formula & symmetry & theory & energy per atom referenced to the R3 structure [meV atom⁻¹] \\
\hline
NaBiTi2O6 & C2/m & MACE-MPA-0 (machine-learned potential) & 10.83 \\